Simulation summary

formula & case & method & remark & μ_Nb (Hirshfeld) [μ_B] & M_tot [μ_B] \\
\hline
single Nb atom on free-standing ML 1T-TiS2 with a top-bottom S vacancy pair at the shortest possible separation & at the minimum-energy position & r2SCAN+rVV10 & the spin state depends on the k-mesh & 0.46 & 3 \\